Q: What does DFT-r2SCAN give for (211) cleavage of table salt (NaCl) (space group Fm-3m) (cut between atomic planes 1.14 Å apart, with Na and Cl outermost on both sides)?
A: The number of broken bonds per unit area is 20.8 per nm² and the longitudinal elastic constant normal to the plane is 51 GPa.